{"compound": "amorphous SiO2 with 4.1 OH per nm²", "system": "reaction O-H* + ZrCp(NMe2)3 → O-Zr(NMe2)3* + CpH (ZrCp(NMe2)3 = (cyclopentadienyl)tris(dimethylamido)zirconium), 1.45 nm² cell", "method": "r2SCAN+rVV10", "remark": "this method missed its lab check on barriers; a lower path may exist; one patch of a glass that a learned potential made; the saddle may be that of another motion; the slab has a lower form", "activation barrier (from the adsorbed state) [eV]": 1.33, "transition-state energy (relative to the separated reactants) [eV]": -0.04}